{"compound": "the gas-phase reaction PH3 → PH2 + H", "method": "PBE0-D3(BJ)", "P-H distance to the leaving ligand in the reactant [Å]": 1.419, "total Wiberg-Mayer bond order to the leaving ligand": 1.00, "relaxed force constant of the bond that breaks [N/m]": 334, "Bader charge on the leaving ligand in the reactant [e]": -0.50, "electronic dissociation energy to unrelaxed fragments [kJ/mol]": 353}